[r2SCAN meta-GGA] Li2MgPb [#194]: heat of formation = -0.33 eV per atom
[vdW-DF-C09] WSSe [P2/m]: cell volume per atom = 18.8 Å³ per atom
[MACE-MPA-0 (machine-learned potential)] Mg2SnS4 [#62], uniaxial strain ε = +2.4% along [010]: cell volume per atom = 22.5 Å³ per atom
[vdW-DF] MgI2 [#166], (0001)-plane biaxial strain: -2.4%, cell clamped out of plane (remark: without LO-TO splitting): highest phonon wavenumber at q = 0 (without LO–TO splitting) = 280 cm^-1
[DFT (PBE)] TiCoSi [#189], biaxially strained by -0.5% in the (0001) plane: density of states N(E) averaged over approximately EF ± 0.2 eV = 0.719 states/eV per atom, strain energy per atom = 0.500 meV atom⁻¹, mean in-plane stress (negative in compression) = -1.500 GPa
[RPBE] FeSn2 [#123]: magnetic moment = 0.60 μB per atom
[revTPSS] TaOsMgZn [#99], at 8 GPa: density of states N(E) averaged over approximately EF ± 0.2 eV = 0.459 states/eV per atom, avg. Fermi velocity vF = 4.440 10⁵ m/s
[PET-OMAD-S (machine-learned potential)] Ti4Si3Ge [#10], (100)-plane biaxial strain: +2%, cell clamped out of plane: strain energy per atom = 11.60 meV atom⁻¹, mean in-plane stress (negative in compression) = 6.259 GPa
[PBE+D3(BJ)] H4ScNF4 [#140], at 4 GPa (remark: doubtful): electron effective mass m* = 0.99 m_0
[MACE-MPA-0 (machine-learned potential)] YSc2GaN4 [I4/mmm]: elastic stiffness constant C44 = 114.2 GPa
[mBJ] Ga2InN3 [#146], uniaxial strain ε = +1.6% along [0001]: electron effective mass m* = 0.18 m_0
[GW (G₀W₀@LDA)] zinc-blende AlP, using the GaP cell parameters: computed minimum direct band gap = 4.159 eV; vs measured: unstrained AlP (zincblende, F-43m): smallest direct gap = 3.62 eV (298 K)